Q: What does DFT-PBEsol give for the (001) surface of diamond-cubic Ge [Fd-3m] (10.1 Å film, hydrogen-capped)?
A: The EA is 3.60 eV.

Q: What does DFT-PBEsol give for the GeTe(001) surface [Pnma, No. 62] (6.4 Å film)?
A: The EA is 4.22 eV.
In the lab, GeTe (R3m) shows an electron affinity of 4.2 eV (2e+20 carriers per cm³, from Al-Al2O3-GeTe junction, tunnelling).

Q: What does DFT-PBEsol give for the (001) surface of galena (PbS) (14.6 Å film)?
A: The EA is 3.63 eV.
Experimentally, PbS (Fm-3m) has an electron affinity of 4.6 eV (300 K).

Q: What does r²SCAN+D3(BJ)-ATM give for the (11-20) surface of MgZn2O3 [P3m1] (4.9 Å film)?
A: The EA is 3.41 eV.

Task: estimate the revTPSS result for the rutile SnO2(100) surface (12.1 Å film).
Answer: EA 6.34 eV
As measured, SnO2 (P42/mnm) has an electron affinity of 4.8 eV.

Q: What does DFT (LDA) give for a freestanding sheet of HfSSe [P21/m, No. 11] (1 layer)?
A: The EA is 5.28 eV.

Task: estimate the optB88-vdW result for the orthorhombic MgSiN2(010) surface [Pna21, No. 33] (9.7 Å film).
Answer: EA 2.61 eV

Task: estimate the DFT (LDA) result for the AlInO3(10-10) surface [P63/mmc, No. 194] (11.3 Å film).
Answer: EA 4.72 eV